Crystal	Space group	Method	Result
Yb2GeS4	P21/m	DFT-r2SCAN	electrons per atom (filled shells, Yb 5d) 1.5; electrons per atom (filled shells, Yb 4f) 13.9; band centre from the valence band top (filled shells, Yb 4f) -0.14 eV; electrons per atom (filled shells, Ge 4s) 1.1; band centre from the valence band top (filled shells, Ge 4s) -11.99 eV; electrons per atom (filled shells, Ge 4p) 2.2
Nd2AlO3N	I4mm	DFT-r2SCAN	electrons per atom (filled shells, Nd 5d) 1.3; band centre from the valence band top (filled shells, Nd 5d) -2.98 eV; electrons per atom (filled shells, Al 3p) 0.7; band centre from the valence band top (filled shells, Al 3p) -5.00 eV; electrons per atom (filled shells, O 2p) 5.0; band centre from the valence band top (filled shells, O 2p) -3.71 eV
NaOsO3	R3	DFT-r2SCAN	electrons per atom (filled shells, Os 5d) 5.4; band centre from the valence band top (filled shells, Os 5d) -5.35 eV; electrons per atom (filled shells, O 2p) 4.8; band centre from the valence band top (filled shells, O 2p) -3.68 eV
RhPd3Ge4	Pm	DFT-r2SCAN	electrons per atom (filled shells, Rh 4d) 8.4; band centre from the Fermi level (filled shells, Rh 4d) -3.00 eV; electrons per atom (filled shells, Pd 4d) 9.2; band centre from the Fermi level (filled shells, Pd 4d) -3.93 eV; electrons per atom (filled shells, Ge 4s) 1.5; band centre from the Fermi level (filled shells, Ge 4s) -9.01 eV
ZrPtIn5	P4/mmm	DFT-r2SCAN	electrons per atom (filled shells, Zr 4d) 3.2; band centre from the Fermi level (filled shells, Zr 4d) -2.35 eV; electrons per atom (filled shells, Pt 5d) 9.0; band centre from the Fermi level (filled shells, Pt 5d) -4.10 eV; electrons per atom (filled shells, In 5s) 1.1; band centre from the Fermi level (filled shells, In 5s) -6.34 eV
BeIn2S4	I-42m	DFT-r2SCAN	electrons per atom (filled shells, In 5s) 0.9; band centre from the valence band top (filled shells, In 5s) -5.61 eV; electrons per atom (filled shells, In 5p) 1.5; electrons per atom (filled shells, S 3p) 4.6; band centre from the valence band top (filled shells, S 3p) -1.95 eV
V5Mo2Cr	Pbam	DFT-r2SCAN	electrons per atom (filled shells, V 3d) 3.9; band centre from the Fermi level (filled shells, V 3d) -1.64 eV; electrons per atom (filled shells, Mo 4d) 5.5; band centre from the Fermi level (filled shells, Mo 4d) -2.33 eV; electrons per atom (filled shells, Cr 3d) 5.2; band centre from the Fermi level (filled shells, Cr 3d) -1.62 eV
TlAgO2	R-3m	DFT-r2SCAN	electrons per atom (filled shells, O 2p) 5.0; band centre from the Fermi level (filled shells, O 2p) -2.96 eV
Cu3Se2	R3m	DFT-r2SCAN	electrons per atom (filled shells, Cu 3d) 9.7; band centre from the Fermi level (filled shells, Cu 3d) -2.40 eV; electrons per atom (filled shells, Se 4p) 4.9; band centre from the Fermi level (filled shells, Se 4p) -3.97 eV
Cs4UO2(PO4)2	P4_2/nmc	DFT-r2SCAN	electrons per atom (filled shells, Cs 5p) 5.9; band centre from the valence band top (filled shells, Cs 5p) -6.53 eV; electrons per atom (filled shells, U 6d) 1.7; band centre from the valence band top (filled shells, U 6d) -3.74 eV; electrons per atom (filled shells, U 5f) 2.5; band centre from the valence band top (filled shells, U 5f) -2.15 eV
Sr2Pt4AgGa3	P-4m2	DFT-r2SCAN	electrons per atom (filled shells, Pt 5d) 9.1; band centre from the Fermi level (filled shells, Pt 5d) -3.39 eV; electrons per atom (filled shells, Ag 4d) 9.8; band centre from the Fermi level (filled shells, Ag 4d) -4.91 eV; electrons per atom (filled shells, Ga 4s) 1.4; band centre from the Fermi level (filled shells, Ga 4s) -6.71 eV
Sr2Ni15Zn2	R-3m	DFT-r2SCAN	electrons per atom (filled shells, Ni 3d) 8.9; band centre from the Fermi level (filled shells, Ni 3d) -1.94 eV; electrons per atom (filled shells, Zn 3d) 10; band centre from the Fermi level (filled shells, Zn 3d) -7.55 eV
Y2Al2Ge3	C2/m	DFT-r2SCAN	electrons per atom (filled shells, Y 4d) 2.1; band centre from the Fermi level (filled shells, Y 4d) -2.84 eV; electrons per atom (filled shells, Al 3p) 1.9; band centre from the Fermi level (filled shells, Al 3p) -4.96 eV; electrons per atom (filled shells, Ge 4s) 1.3; band centre from the Fermi level (filled shells, Ge 4s) -9.12 eV
TlCeAlS4	P2_1/m	r²SCAN+rVV10	electrons per atom (filled shells, Al 3p) 1.6; electrons per atom (filled shells, S 3p) 4.6; band centre from the valence band top (filled shells, S 3p) -2.09 eV
Li2Pb5Cl12	C2/m	r²SCAN+rVV10	electrons per atom (filled shells, Pb 6s) 2.0; band centre from the valence band top (filled shells, Pb 6s) -6.24 eV; electrons per atom (filled shells, Pb 6p) 1.2; electrons per atom (filled shells, Cl 3p) 5.5; band centre from the valence band top (filled shells, Cl 3p) -2.07 eV
Sr4InGe3	Pmm2	DFT-r2SCAN	electrons per atom (filled shells, In 5s) 1.4; band centre from the Fermi level (filled shells, In 5s) -5.30 eV; electrons per atom (filled shells, In 5p) 2.8; band centre from the Fermi level (filled shells, In 5p) -1.58 eV; electrons per atom (filled shells, Ge 4s) 1.6; band centre from the Fermi level (filled shells, Ge 4s) -8.14 eV
TiRuRh6	P4/mmm	DFT-r2SCAN	electrons per atom (filled shells, Ti 3d) 2.7; band centre from the Fermi level (filled shells, Ti 3d) -2.56 eV; electrons per atom (filled shells, Ru 4d) 7.1; band centre from the Fermi level (filled shells, Ru 4d) -3.25 eV; electrons per atom (filled shells, Rh 4d) 8.2; band centre from the Fermi level (filled shells, Rh 4d) -3.11 eV
Zn(HF)2(AsF6)2	P-1	r²SCAN+rVV10	electrons per atom (filled shells, H 1s) 0.3; band centre from the valence band top (filled shells, H 1s) -6.03 eV; electrons per atom (filled shells, F 2p) 5.6; band centre from the valence band top (filled shells, F 2p) -2.00 eV
RbTlGe2Cl6	C2/c	r²SCAN+rVV10	electrons per atom (filled shells, Rb 4p) 6.0; band centre from the valence band top (filled shells, Rb 4p) -9.04 eV; electrons per atom (filled shells, Tl 6s) 1.9; band centre from the valence band top (filled shells, Tl 6s) -3.42 eV; electrons per atom (filled shells, Tl 6p) 0.7; electrons per atom (filled shells, Ge 4s) 1.8
Ba5Bi3O	I4/mcm	r²SCAN+rVV10	electrons per atom (filled shells, O 2p) 5.3; band centre from the valence band top (filled shells, O 2p) -3.18 eV
Cu6AlSn	P-6m2	DFT-r2SCAN	electrons per atom (filled shells, Sn 5p) 3.3; band centre from the Fermi level (filled shells, Sn 5p) -4.29 eV
Hf3NiGe3	C2/m	DFT-r2SCAN	electrons per atom (filled shells, Hf 5d) 3.2; band centre from the Fermi level (filled shells, Hf 5d) -2.68 eV; electrons per atom (filled shells, Ni 3d) 8.9; band centre from the Fermi level (filled shells, Ni 3d) -2.53 eV; electrons per atom (filled shells, Ge 4s) 1.3; band centre from the Fermi level (filled shells, Ge 4s) -9.76 eV
La3RhCu2In3	P-62m	DFT-r2SCAN	electrons per atom (filled shells, La 5d) 2.2; band centre from the Fermi level (filled shells, La 5d) -2.01 eV; electrons per atom (filled shells, La 4f) 0.2; band centre from the Fermi level (filled shells, La 4f) -1.36 eV; electrons per atom (filled shells, Rh 4d) 8.4; band centre from the Fermi level (filled shells, Rh 4d) -2.13 eV
CaAu6In	Amm2	DFT-r2SCAN	electrons per atom (filled shells, Au 5d) 9.8; band centre from the Fermi level (filled shells, Au 5d) -4.49 eV; electrons per atom (filled shells, In 5s) 1.4; band centre from the Fermi level (filled shells, In 5s) -5.94 eV; electrons per atom (filled shells, In 5p) 2.5; band centre from the Fermi level (filled shells, In 5p) -3.75 eV
Ga27As25N2	R3m	DFT-r2SCAN	electrons per atom (filled shells, Ga 4s) 1.0; band centre from the Fermi level (filled shells, Ga 4s) -7.09 eV; electrons per atom (filled shells, Ga 4p) 1.7; band centre from the Fermi level (filled shells, Ga 4p) -4.20 eV; electrons per atom (filled shells, As 4s) 1.4; band centre from the Fermi level (filled shells, As 4s) -11.05 eV
GeVO4	I-4	r²SCAN+U	electrons per atom (filled shells, O 2p) 4.9; band centre from the valence band top (filled shells, O 2p) -4.51 eV
RaSnF4	P4/nmm	r²SCAN+rVV10	electrons per atom (filled shells, Sn 5s) 1.6; band centre from the valence band top (filled shells, Sn 5s) -3.12 eV; electrons per atom (filled shells, Sn 5p) 1.0; band centre from the valence band top (filled shells, Sn 5p) -3.23 eV; electrons per atom (filled shells, F 2p) 5.7; band centre from the valence band top (filled shells, F 2p) -3.45 eV
Y2HfZrAs4	P2/m	DFT-r2SCAN	electrons per atom (filled shells, As 4p) 3.9; band centre from the Fermi level (filled shells, As 4p) -3.60 eV
ZnRhF6	R-3	DFT-r2SCAN	electrons per atom (filled shells, Zn 3d) 9.9; band centre from the valence band top (filled shells, Zn 3d) -4.04 eV; electrons per atom (filled shells, Rh 4d) 6.6; band centre from the valence band top (filled shells, Rh 4d) -3.23 eV; electrons per atom (filled shells, F 2p) 5.6; band centre from the valence band top (filled shells, F 2p) -3.86 eV
Cs3Na2CuAs2	P6_3/mmc	r²SCAN+rVV10	electrons per atom (filled shells, As 4p) 4.7; band centre from the valence band top (filled shells, As 4p) -1.08 eV
AgCu3O4	P4_2/m	r²SCAN+U	electrons per atom (filled shells, Ag 4d) 9.5; band centre from the valence band top (filled shells, Ag 4d) -4.12 eV; electrons per atom (filled shells, Cu 3d) 9.2; band centre from the valence band top (filled shells, Cu 3d) -4.11 eV; electrons per atom (filled shells, O 2p) 5.1; band centre from the valence band top (filled shells, O 2p) -3.84 eV
Ba2Au5Ga5	Amm2	DFT-r2SCAN	electrons per atom (filled shells, Ba 5p) 6.0; band centre from the Fermi level (filled shells, Ba 5p) -13.98 eV; electrons per atom (filled shells, Au 5d) 9.6; band centre from the Fermi level (filled shells, Au 5d) -5.01 eV; electrons per atom (filled shells, Ga 4s) 1.2; band centre from the Fermi level (filled shells, Ga 4s) -6.78 eV